Q: What does DFT (r2SCAN) give for ordered In$_{0.8}$Al$_{0.2}$As$_{0.2}$Sb$_{0.8}$ (No. 160)?
A: The volume is 32.7 Å^3/atom.

Task: estimate the TM result for MgGaBi (No. 216).
Answer: volume 26.0 Å^3/atom